Crystal & System & Functional & Remark & Average Ti–ligand bond length [angstrom] & Shortest nearest-neighbour bond length at Ti sites [angstrom] & Effective CN of Ti atoms & Maximum atomic displacement of Ti relative to its ideal position [angstrom] & Maximum atomic displacement of O relative to its ideal position [angstrom] \\
\hline
perovskite CaTiO3 with 1 Bi for Ca and 1 Na for Ca in 8 formula units & lowest arrangement found, stress-free, space group Pm & r2SCAN+rVV10 & not checked against measurements & 1.950 & 1.867 & 5.9 & 0.12 & 0.46 \\